Ga6As2PSb3 in P31m / SevenNet-l3i5 (machine-learned potential) / heat of formation: -0.2 eV atom⁻¹
monoclinic Bi6Cd4ClI in C2 / vdW-DF-cx / mean atomic volume: 33 Å^3/atom
Ti2PtNiSi4 in Pm / PET-OMat-S (machine-learned potential) / mean atomic volume: 15 Å^3/atom
tetragonal Al2AsO8P in I-4, (001) biaxial strain, ε = +1.2% / DFT-PBEsol / out-of-plane strain ε⊥ for the (001) orientation: -0.708 %